First-principles data

BiSr6Sb2As (P21/c)
functional: r2SCAN+rVV10
energy above hull: 70 meV/atom
cohesive energy: 3.46 eV/atom
density: 4.40 g/cm³
formation energy with spin-orbit coupling: -1.174 eV/atom

Ca2Zn3Ga4Ge (calcium zinc gallium germanide) (P-4m2)
functional: r2SCAN meta-GGA
quadrupole coupling size (Ge): 27.9 MHz
highest NQR line (Ge): 4.65 MHz

Hf-Ga-Al compound Hf2GaAl6 (C2/m)
functional: r2SCAN meta-GGA
reflectance (450 nm): 62 %
reflectance (550 nm): 62 %
reflectance (633 nm): 61 %
reflectance (650 nm): 61 %

Ca2AuAs (Fm-3m)
functional: r2SCAN meta-GGA
shear modulus: 33.2 GPa
Young's modulus: 83.2 GPa
Poisson ratio: 0.25
density: 6.20 g/cm³
hydrostatic bulk modulus: 56.1 GPa
universal anisotropy index: 0.86

La2Mn2Si2C (C2/m)
functional: r2SCAN meta-GGA
volume: 19 Å³ per atom

Mg-Ag-Ga compound Mg2Ag3Ga3 (Pmmm)
functional: r2SCAN meta-GGA
volume: 17 Å³ per atom

Au-Al compound Au5Al (Cmmm)
functional: r2SCAN meta-GGA
colour CIELAB (L*): 82
colour CIELAB (a*): 3
colour CIELAB (b*): 8
colour CIELAB (C*): 8

Nb2Zr4C3S3 (C2/c)
functional: r2SCAN meta-GGA
resistivity times mean free path along worst axis: 43.4 ×10⁻¹⁶ Ω m²

Na3CrRh2Se6 (sodium chromium rhodium selenide) (C2/m)
functional: r2SCAN meta-GGA
energy above hull: 21 meV/atom
cohesive energy: 3.65 eV/atom
density: 5.41 g/cm³

Cs2LiPuF6 (cesium lithium plutonium fluoride) (Fm-3m)
functional: r2SCAN shifted to the HSE06 gap
onset of direct absorption at 10 per μm: 6.62 eV
direct absorption at 589 nm: 0.00 per μm
efficiency of an ideal solar cell 0.5 μm thick by direct absorption: 0.0 %

Ga2CuAsSe2 (Cmc21)
functional: r2SCAN meta-GGA
hole mass (along c): 0.40 m_e
hole mass (along b): 1.1 m_e
hole mass (along a): 13 m_e

CaCo6Ge6 (calcium cobalt germanide) (Immm)
functional: r2SCAN meta-GGA
resistivity times mean free path along worst axis: 30.2 ×10⁻¹⁶ Ω m²